First-principles data

compound, space group, case, functional, remark, result
bare (001) surface of the monoclinic polymorph of ZrO2, -, "ordered monolayer of the phosphonic acid C10H6F17O3P (R-PO(OH)2 → RPO3H* + H*, R = 1H,1H,2H,2H-perfluorodecyl, H* on a surface anion)", BEEF-vdW on rev-vdW-DF2 geometries, "not checked against measurements; the surface may rebuild to a lower form; a small difference, which magnifies errors; at one density or more, protons moved, so the layer isn't quite the equation's product; at one density or more, includes a rearrangement of the surface; at one density or more, the reference surface relaxed to a lower form", ΔE_rxn per additional molecule for a coverage change from 1.86 to 2.48 nm⁻² (exothermic if negative) -2.3 eV
Al2O3/Al0.25Ga0.75N(0001) interface, -, "Al atom (bonded to 1 O at 1.76 Å, 2 N at 1.85 to 1.87 Å and 1 F at 1.91 Å; bonded to the added F; 0.8 Å into the Al0.25Ga0.75N from the interface at the Ga face (0001) of Al0.25Ga0.75N) at an N vacancy with added F (charge +2; 1.4 Å into the Al0.25Ga0.75N from the interface at the Ga face (0001) of Al0.25Ga0.75N) in a stack", PBEsol ΔSCF on HSE06 geometries, atoms' shifts narrowly missed their lab check; one small model of the interface; the glass has partly ordered; the frozen core made Al's shifts 12% off in test molecules, "ΔBE (Al 2p, same atom, with defect minus without) 1.43 eV; contribution of initial-state effects to the aluminum 2p XPS shift compared with the same atom without the defect 1.31 eV; final-state contribution to the Al 2p core-level shift relative to the same atom without the defect 0.12 eV"
Co, No. 225, "under uniaxial tension along [100], all other stress components relaxed", GGA-PBEsol, -, "μ_tot (per 1-atom cell, 12.5% tensile strain) 1.67 μ_B"
rutile TiO2, P42/mnm, "Zn on Ti's site, charge -1, spin 1/2, about Cs symmetry, nucleus: O with 3 Ti at 1.93 to 2.00 Å, 2.72 Å from the atom with the most spin, mean of 2 alike", PBEsol on HSE06 geometries, this charge is never the stable one, isotropic hyperfine interaction with the oxygen-17 nucleus -5.04 MHz; uniaxial hyperfine constant b of the oxygen-17 nucleus (A∥ = a + 2b) -7.33 MHz; ¹⁷O quadrupolar coupling constant C_Q 1.04 MHz; atomic spin population (Voronoi partitioning) 0.046 electrons